DFT results

TiMnIrAl [I-4m2] by r2SCAN meta-GGA => linear pressure coefficient of E_g -3.8 meV/GPa, computed dE_g/d ln V 0.63 eV, computed rate of change of the minimum vertical gap with the natural logarithm of volume 0.81 eV, logarithmic volume derivative of the magnetic moment 0.93, bulk modulus (K) 164 GPa